Q: What does r2SCAN on r2SCAN+rVV10 geometries give for a surface Zr atom (bonded to 6 O, and to O of the adsorbate; 1.5 Å below the adsorbate-free surface's top heavy atom) beside intact adsorbed acetic acid on hydroxylated monoclinic ZrO₂ (1̄11) facet with 4.5 μ-OH groups per nm² (adsorbed at a surface density of 0.75 × 10¹⁴ per cm²) (remark: at best metastable, as a reacted form is lower; a bond of the surface opens)?
A: The Q_Bader of Zr (ground state) is 2.69 e and the Bader atomic charge q(Zr) in the core-hole final state, hole charge counted is 2.75 e.